Simulation summary

With r2SCAN+U+rVV10, we obtain for CuMoBr6 (space group R-3) a net magnetization of 0.058 T and a spin polarisation at the Fermi level of 100 %. Calculations on Sr₃Y₂BiCu₃FeO₁₂ (space group Amm2) with r2SCAN+U yield a net magnetization of 0.16 T. With r2SCAN, we obtain for Li₂CdUS₄ (space group P2/m) a net magnetization of 0.15 T. Calculations on USn₄Se₇ (space group Cm) with r2SCAN+rVV10 yield a net magnetization of 0.067 T and a spin polarisation at the Fermi level of 75 %.